{"formula": "tungsten dinitride", "sg": "P6₄22", "case": "(10-10) surface plane", "xc": "DFT (r2SCAN)", "surface energy per unit area [J m-2]": 1.26}
{"formula": "VFeRuAl", "sg": "P4/nmm", "case": "(112) surface plane, nonmagnetic calculation", "xc": "DFT (r2SCAN)", "surface energy per unit area [J m-2]": 3.04}